Calculations on oxygen vacancy hopping in Cu2CaO4 (I41/a, No. 88) (ion charge: -2, path: the easiest) with r2SCAN on a learned potential's paths yield a barrier height for migration of 1.36 eV.

With DFT-r2SCAN, we obtain for titanium hopping between interstitial positions in zinc-blende InP (charge state +2, unpaired electrons: 2) a migration energy barrier for 3D percolation of 1.15 eV.

Calculations on V_O-mediated Cl_O diffusion in garnet Al5Y3O12 (Ia-3d, No. 230) (charge state +1) with DFT-HSE06 (remark: At the highest saddle the closed shell isn't the lowest electronic state) yield a migration energy (Em) for three-dimensional transport of 3.84 eV and a highest solute-jump saddle-point energy Esp of 3.28 eV.

Calculations on C migration by the interstitial mechanism in TiSi2 (Fddd) (C54) with DFT-r2SCAN yield a migration barrier along [1 0 0] of 1.01 eV, an upper-bound migration energy Em parallel to the (0 1 0) plane of 1.03 eV and an Em (3D, upper bound) of 1.07 eV.

With RPA+ on r2SCAN's orbitals, we obtain for sodium hopping between interstitial positions in tetragonal TiSrO3 (charge state +1) (remark: this method missed its lab check) a migration energy barrier for 3D percolation of 0.98 eV.

Calculations on nickel hopping between interstitial positions in bixbyite Sc2O3 (charge state +2, unpaired electrons: 2) with RPA+ on HSE06's orbitals (remark: this method missed its lab check) yield a migration energy barrier for 3D percolation of 1.91 eV.

Calculations on V_Nb-mediated Ge_Nb diffusion in bcc Nb (Im-3m, No. 229) with DFT-r2SCAN yield a migration energy (Em) for three-dimensional transport of 0.77 eV, a highest solute-jump saddle-point energy Esp of 0.77 eV, a Q (diffusion) of 3.12 eV, a vacancy formation energy E_f of 2.82 eV and an E_bind of the vacancy-impurity complex (attractive if > 0) of 0.47 eV.

With DFT-HSE06, we obtain for lithium hopping between interstitial positions in bulk 2H-WS2 (charge state +1) (remark: this method missed its lab check) a diffusion barrier in the (0 0 1) plane of 0.49 eV.

With DFT-HSE06, we obtain for V_As-mediated Te_As diffusion in zinc-blende AlAs (F-43m, No. 216) (charge state +2) (remark: The guest and the vacancy have formal charges of one sign, so they may repel, and be kept together only by the definition) a migration energy (Em) for three-dimensional transport of 2.69 eV and a highest solute-jump saddle-point energy Esp of 2.45 eV.

With DFT-r2SCAN, we obtain for V_Zr-mediated Ru_Zr diffusion in rock-salt ZrN (Fm-3m, No. 225) (remark: The lowest form has the vacancy as far from the guest as the definition allows, so they may repel, and be kept together only by the definition) a migration energy (Em) for three-dimensional transport of 2.71 eV.

With HSE06 on a learned potential's paths, we obtain for Cu migration by the vacancy mechanism in monoclinic Cu2SiS3 (Cc) (charge: 1, path: the easiest) a barrier height for migration of 0.61 eV.

With DFT-r2SCAN, we obtain for carbon hopping between interstitial positions in rhombohedral AlLaO3 (R-3c, No. 167) (charge state -2) a migration energy (Em) for three-dimensional transport of 2.13 eV.